First-principles data

* rutile-type iridium oxide, (1 0 0) facet, t_film = 9.1 Å: PBE mean distance to the nearest neighbour 1.970 Å, distance between the film's outermost nuclei 8.812 Å, shortest distance between two atoms 1.960 Å
* ZnAl3C3 [#160], (11-20) facet, t_film = 6.8 Å: PBEsol mean distance to the nearest neighbour 1.947 Å, distance between the film's outermost nuclei 5.592 Å, shortest distance between two atoms 1.906 Å